crystal; symmetry; functional; net magnetic moment μ [μ_B/atom]
Li12Mn2O9; P1; r²SCAN+U; 0.3
cubic CrO₃Pb; Pm-3m, cubic; r²SCAN+U; 0.4
orthorhombic K₂O₂PtRb; Pnnm, orthorhombic; r²SCAN; 0.2
orthorhombic NiPuS₃Sr; Cmcm, orthorhombic; r²SCAN; 0.7